First-principles data

PET-OMat-S (machine-learned potential) gives ZrRuRhGa (F-43m) a shear modulus (Hill average) of 89.09 GPa, a Young's modulus (Hill average) of 230.2 GPa, an elastic constant C11 of 302.3 GPa, an elastic constant C12 of 125.4 GPa, an elastic constant C44 of 89.54 GPa and a Poisson's ratio (Hill average) of 0.292.
r²SCAN gives Pt4Ni3PdAu4Ga4 (I4mm) a density of 15.23 g/cm³, a mean distance to the nearest neighbour of 2.566 Å, a lattice constant a of 5.769 Å, a lattice constant c of 13.95 Å, a mean distance from Pd to its 13 nearest neighbours of 2.751 Å and a mean distance from Ni to its 13 nearest neighbours of 2.727 Å.
vdW-DF3-opt2 gives a (1 1 0)-oriented surface of SnGe2 (Imma) (H-terminated 9.9 Å slab) an electron affinity of 3.93 eV.
optPBE-vdW gives a zinc-for-thallium substitution (4-fold site) in Tl4ZrS4 (C2/m) (on 1 of 12 sublattice sites) (remark: doubtful: the k-mesh, or the interpolation on it, may be too coarse) a net spin moment of the cell of 0.379 μB and a largest spin moment on one atom of 0.017 μB.
r²SCAN predicts that neutral gallium on the manganese site in MnGaAl (P42/mmc) (periodic cell with 24 atoms) has a mean outward shift of the defect site's first shell of neighbours of 0.050 Å and a largest shift of a host atom of 0.095 Å.
r²SCAN+D4 predicts that an isolated sheet of Sb2S3 has an electron affinity of 4.08 eV.
GGA-PBEsol predicts that Sn substituting for Ga in Ga2Se5 (I4/m) (1 in 8) (remark: doubtful: the moment doesn't fit the electron count, so bands are partly filled on this k-mesh) has a net spin moment of the cell of 0.546 μB and a largest spin moment on one atom of 0.073 μB.
GGA-PBEsol gives a (0 0 1)-oriented surface of YRu4Sn6 (I-42m) (4.9 Å thick) a work function of 4.53 eV.
r²SCAN+SOC predicts that Sn5TeSe5 (P-1) has a density of states within about 0.4 eV of the Fermi level of 0.397 states/eV per atom.
SevenNet-0 (machine-learned potential) gives an oxygen-for-fluorine substitution in RbCl2F (Cm) (on 1 of 9 sublattice sites) a substitution energy of 1.83 eV.
r²SCAN predicts that a (11-20)-oriented surface of BaAgP (P63/mmc) (8.9 Å thick) has an electron affinity of 2.46 eV.
GGA-PBEsol gives a neutral hafnium vacancy (site 1 of 2) in Hf2Zr2MoC5 (R3m) (vs. pure elements, 30 atoms/cell) a formation energy of 9.62 eV.